Computed values

| Compound | Symmetry | Case | Theory | Remark | Result | measured |
|---|---|---|---|---|---|---|
| rhombohedral Fe-Co-Pt compound FeCoPt5 | R3m | - | PET-OMat-S (machine-learned potential) | - | Hill-averaged shear modulus GH 76.40 GPa; Young's modulus (Voigt–Reuss–Hill average) 202.3 GPa; stiffness matrix element C11 333.0 GPa; stiffness matrix element C12 137.4 GPa; stiffness matrix element C13 120.5 GPa; stiffness matrix element C33 306.1 GPa | - |
| orthorhombic Ni-Cu-Al compound NiCu2Al4 | Cmmm | in the unit cell of IrCu2Al4 | DFT-HSE06 | doubtful: the k-mesh, or the interpolation on it, may be too coarse | Hill-averaged shear modulus GH 75.22 GPa; Young's modulus (Voigt–Reuss–Hill average) 181.2 GPa | - |
| Ag2Fe3Ge | R-3m | - | PET-OMat-S (machine-learned potential) | not the ground state | Hill-averaged shear modulus GH 46.92 GPa; Young's modulus (Voigt–Reuss–Hill average) 123.6 GPa; stiffness matrix element C11 172.7 GPa; stiffness matrix element C12 81.00 GPa; stiffness matrix element C13 80.03 GPa; stiffness matrix element C33 186.0 GPa | - |
| LaPt4ZnGa2 | R-3m | - | PET-OMat-S (machine-learned potential) | - | Hill-averaged shear modulus GH 37.50 GPa; Young's modulus (Voigt–Reuss–Hill average) 102.3 GPa; stiffness matrix element C11 195.6 GPa; stiffness matrix element C12 129.7 GPa; stiffness matrix element C13 85.21 GPa; stiffness matrix element C33 158.0 GPa | - |
| monoclinic V-Ir compound V9Ir | C2/m | - | PET-OMat-S (machine-learned potential) | - | Hill-averaged shear modulus GH 52.29 GPa; Young's modulus (Voigt–Reuss–Hill average) 144.1 GPa; Poisson's ratio from the Hill-averaged bulk and shear moduli 0.378; longitudinal acoustic velocity (polycrystalline average) 5.751 km s⁻¹; S-wave velocity of the polycrystalline material 2.550 km s⁻¹; ΘD (elastic) 360.4 K | - |
| B2 TiRu | Pm-3m | - | DFT-r2SCAN | doubtful | Hill-averaged shear modulus GH 118.8 GPa; Young's modulus (Voigt–Reuss–Hill average) 304.1 GPa; stiffness matrix element C11 455.3 GPa; Poisson's ratio from the Hill-averaged bulk and shear moduli 0.280; longitudinal acoustic velocity (polycrystalline average) 6.746 km s⁻¹; S-wave velocity of the polycrystalline material 3.729 km s⁻¹ | - |
| antifluorite Li2Se | - | - | optB88-vdW | - | Hill-averaged shear modulus GH 27.01 GPa; Young's modulus (Voigt–Reuss–Hill average) 64.29 GPa; stiffness matrix element C11 67.46 GPa; stiffness matrix element C12 18.11 GPa; stiffness matrix element C44 28.70 GPa | - |
| tetragonal Hf4N2O5 | I4cm | - | MACE-MPA-0 (machine-learned potential) | - | Hill-averaged shear modulus GH 109.4 GPa; Young's modulus (Voigt–Reuss–Hill average) 280.7 GPa; stiffness matrix element C11 427.3 GPa; stiffness matrix element C12 118.2 GPa; stiffness matrix element C13 106.2 GPa; stiffness matrix element C33 423.4 GPa | - |
| trigonal MgCd5S3Te3 | P3m1 | in the unit cell of MgHg5S3Te3 | PET-OMAD-S (machine-learned potential) | - | Hill-averaged shear modulus GH 13.09 GPa; Young's modulus (Voigt–Reuss–Hill average) 35.64 GPa; stiffness matrix element C11 61.96 GPa; stiffness matrix element C12 35.04 GPa; stiffness matrix element C13 29.39 GPa; stiffness matrix element C33 76.00 GPa | - |
| HfCu5Au4 | C2/m | - | SevenNet-0 (machine-learned potential) | - | Hill-averaged shear modulus GH 25.80 GPa; Young's modulus (Voigt–Reuss–Hill average) 72.88 GPa; Poisson's ratio from the Hill-averaged bulk and shear moduli 0.412; longitudinal acoustic velocity (polycrystalline average) 3.534 km s⁻¹; S-wave velocity of the polycrystalline material 1.365 km s⁻¹; ΘD (elastic) 185.2 K | - |
| tetragonal Pb4SnSeTe4 | I4/mmm | - | SevenNet-l3i5 (machine-learned potential) | - | Hill-averaged shear modulus GH 21.25 GPa; Young's modulus (Voigt–Reuss–Hill average) 53.96 GPa; stiffness matrix element C11 67.33 GPa; stiffness matrix element C12 42.88 GPa; stiffness matrix element C13 7.64 GPa; stiffness matrix element C33 100.2 GPa | - |
| rhombohedral Ti-W-Co-Cu compound TiWCo9Cu | R3m | - | SevenNet-0 (machine-learned potential) | - | Hill-averaged shear modulus GH 60.17 GPa; Young's modulus (Voigt–Reuss–Hill average) 164.3 GPa; stiffness matrix element C11 308.2 GPa; stiffness matrix element C12 192.3 GPa; stiffness matrix element C13 139.1 GPa; stiffness matrix element C33 288.1 GPa | - |
| tetragonal plutonium osmium germanide PuOs2Ge2 | I4/mmm | - | PET-OMat-S (machine-learned potential) | - | Hill-averaged shear modulus GH 57.01 GPa; Young's modulus (Voigt–Reuss–Hill average) 151.8 GPa; stiffness matrix element C11 205.2 GPa; stiffness matrix element C12 102.5 GPa; stiffness matrix element C13 128.5 GPa; stiffness matrix element C33 229.9 GPa | - |
| orthorhombic V-Mo-Pb compound V2MoPb | Ama2 | - | SevenNet-0 (machine-learned potential) | - | Hill-averaged shear modulus GH 31.43 GPa; Young's modulus (Voigt–Reuss–Hill average) 88.40 GPa; Poisson's ratio from the Hill-averaged bulk and shear moduli 0.406; longitudinal acoustic velocity (polycrystalline average) 4.390 km s⁻¹; S-wave velocity of the polycrystalline material 1.745 km s⁻¹; ΘD (elastic) 232.2 K | - |
| monoclinic Cr-Co compound CrCo2 | Cm | - | MACE-MPA-0 (machine-learned potential) | - | Hill-averaged shear modulus GH 85.65 GPa; Young's modulus (Voigt–Reuss–Hill average) 226.6 GPa; Poisson's ratio from the Hill-averaged bulk and shear moduli 0.323; longitudinal acoustic velocity (polycrystalline average) 6.115 km s⁻¹; S-wave velocity of the polycrystalline material 3.128 km s⁻¹; ΘD (elastic) 472.8 K | - |
| orthorhombic Co-Mo-Ir-Rh compound CoMoIrRh | Pmmm | - | PET-OMat-S (machine-learned potential) | - | Hill-averaged shear modulus GH 143.0 GPa; Young's modulus (Voigt–Reuss–Hill average) 361.5 GPa; Poisson's ratio from the Hill-averaged bulk and shear moduli 0.264; longitudinal acoustic velocity (polycrystalline average) 5.699 km s⁻¹; S-wave velocity of the polycrystalline material 3.227 km s⁻¹; ΘD (elastic) 447.5 K | - |
| H-phase Ti2AlC | - | - | PET-OMat-S (machine-learned potential) | - | Hill-averaged shear modulus GH 111.2 GPa; Young's modulus (Voigt–Reuss–Hill average) 261.7 GPa; stiffness matrix element C11 291.1 GPa; stiffness matrix element C12 68.12 GPa; stiffness matrix element C13 48.59 GPa; stiffness matrix element C33 299.8 GPa | shear modulus 119 GPa (polycrystal, 298 K, resonant ultrasound spectroscopy), Young's modulus 270 GPa (ceramic) |
| monoclinic C4H6S4 | P2_1/c | - | rVV10 | - | Hill-averaged shear modulus GH 5.89 GPa; Young's modulus (Voigt–Reuss–Hill average) 15.51 GPa; Poisson's ratio from the Hill-averaged bulk and shear moduli 0.317 | - |
| orthorhombic cadmium lead oxide Cd2PbO4 | Pbam | - | DFT-r2SCAN | - | Hill-averaged shear modulus GH 42.99 GPa; Young's modulus (Voigt–Reuss–Hill average) 116.8 GPa; Poisson's ratio from the Hill-averaged bulk and shear moduli 0.358; longitudinal acoustic velocity (polycrystalline average) 4.728 km s⁻¹; S-wave velocity of the polycrystalline material 2.224 km s⁻¹ | - |
| SnCu3O4 | Pc | - | MACE-MPA-0 (machine-learned potential) | doubtful: it relaxed to a cell whose proportions differ from the given one's by over 8% | Hill-averaged shear modulus GH 19.44 GPa; Young's modulus (Voigt–Reuss–Hill average) 53.15 GPa; maximum zone-centre phonon frequency ω_max of the modelled cell 533.4 cm^-1; ΔE relative to the I-42m configuration 22.20 meV atom⁻¹; Poisson's ratio from the Hill-averaged bulk and shear moduli 0.367; longitudinal acoustic velocity (polycrystalline average) 3.926 km s⁻¹ | - |
| monoclinic barium gold bismuth antimonide BaAu2BiSb | P2_1/m | - | PET-OMat-S (machine-learned potential) | - | Hill-averaged shear modulus GH 15.67 GPa; Young's modulus (Voigt–Reuss–Hill average) 42.89 GPa; Poisson's ratio from the Hill-averaged bulk and shear moduli 0.369; longitudinal acoustic velocity (polycrystalline average) 2.738 km s⁻¹; S-wave velocity of the polycrystalline material 1.249 km s⁻¹; ΘD (elastic) 137.2 K | - |
| Sr2Cu2ZnO2Se2 | I4/mmm | - | DFT-PBEsol | - | Hill-averaged shear modulus GH 40.36 GPa; Young's modulus (Voigt–Reuss–Hill average) 104.1 GPa; stiffness matrix element C11 167.9 GPa; stiffness matrix element C12 72.35 GPa; stiffness matrix element C13 49.37 GPa | - |
| orthorhombic hafnium titanium palladium antimonide HfTi2Pd4Sb4 | Ama2 | - | PET-OMat-S (machine-learned potential) | - | Hill-averaged shear modulus GH 36.23 GPa; Young's modulus (Voigt–Reuss–Hill average) 97.13 GPa; Poisson's ratio from the Hill-averaged bulk and shear moduli 0.340; longitudinal acoustic velocity (polycrystalline average) 4.296 km s⁻¹; S-wave velocity of the polycrystalline material 2.114 km s⁻¹; ΘD (elastic) 251.8 K | - |
| tetragonal Ta-Cr compound Ta3Cr4 | I4/mmm | - | MACE-MPA-0 (machine-learned potential) | - | Hill-averaged shear modulus GH 86.52 GPa; Young's modulus (Voigt–Reuss–Hill average) 231.1 GPa; stiffness matrix element C11 430.7 GPa; stiffness matrix element C12 140.8 GPa; stiffness matrix element C13 144.0 GPa; stiffness matrix element C33 392.1 GPa | - |
| V2GaC | R-3m | - | PET-MAD-S 1.6 (machine-learned potential) | - | Hill-averaged shear modulus GH 103.4 GPa; Young's modulus (Voigt–Reuss–Hill average) 251.9 GPa; stiffness matrix element C11 280.8 GPa; stiffness matrix element C12 47.70 GPa; stiffness matrix element C13 102.5 GPa; stiffness matrix element C33 283.1 GPa | - |
| orthorhombic Co-Pb compound Co5Pb | Cmmm | - | MACE-MPA-0 (machine-learned potential) | - | Hill-averaged shear modulus GH 57.17 GPa; Young's modulus (Voigt–Reuss–Hill average) 153.0 GPa; Poisson's ratio from the Hill-averaged bulk and shear moduli 0.338; longitudinal acoustic velocity (polycrystalline average) 4.695 km s⁻¹; S-wave velocity of the polycrystalline material 2.324 km s⁻¹; ΘD (elastic) 329.3 K | - |
| monoclinic Al3BAs4 | Cm | in the unit cell of Ga3BAs4 | GFN1-xTB (tight binding) | - | Hill-averaged shear modulus GH 31.30 GPa; Young's modulus (Voigt–Reuss–Hill average) 77.90 GPa; Poisson's ratio from the Hill-averaged bulk and shear moduli 0.244; longitudinal acoustic velocity (polycrystalline average) 4.891 km s⁻¹; S-wave velocity of the polycrystalline material 2.845 km s⁻¹; ΘD (elastic) 340.6 K | - |
| CoNiAl6 | R3m | - | EAM (force field) | - | Hill-averaged shear modulus GH 29.92 GPa; Young's modulus (Voigt–Reuss–Hill average) 78.51 GPa; stiffness matrix element C11 142.9 GPa; stiffness matrix element C12 66.73 GPa; stiffness matrix element C13 49.36 GPa; stiffness matrix element C33 67.89 GPa | - |
| rhombohedral sodium scandium telluride NaScTe2 | R-3m | in the unit cell of NaLuTe2 | DFT-PBEsol | - | Hill-averaged shear modulus GH 17.71 GPa; Young's modulus (Voigt–Reuss–Hill average) 43.56 GPa; stiffness matrix element C11 59.24 GPa; stiffness matrix element C12 13.87 GPa; stiffness matrix element C13 14.51 GPa | - |
| double perovskite NaBa2O6I | - | - | WC | - | Hill-averaged shear modulus GH 50.86 GPa; Young's modulus (Voigt–Reuss–Hill average) 127.0 GPa; stiffness matrix element C11 158.5 GPa; stiffness matrix element C12 46.83 GPa; stiffness matrix element C44 47.79 GPa | - |
| W6PtNi | P4/mmm | - | MACE-MPA-0 (machine-learned potential) | - | Hill-averaged shear modulus GH 77.79 GPa; Young's modulus (Voigt–Reuss–Hill average) 214.4 GPa; stiffness matrix element C11 364.4 GPa; stiffness matrix element C12 251.3 GPa; stiffness matrix element C13 257.5 GPa; stiffness matrix element C33 369.5 GPa | - |
| monoclinic InGaAl4Bi4P2 | Cm | - | MACE-MPA-0+D3(BJ) (machine-learned potential) | - | Hill-averaged shear modulus GH 17.07 GPa; Young's modulus (Voigt–Reuss–Hill average) 46.61 GPa; Poisson's ratio from the Hill-averaged bulk and shear moduli 0.365; longitudinal acoustic velocity (polycrystalline average) 3.720 km s⁻¹; S-wave velocity of the polycrystalline material 1.715 km s⁻¹; ΘD (elastic) 188.6 K | - |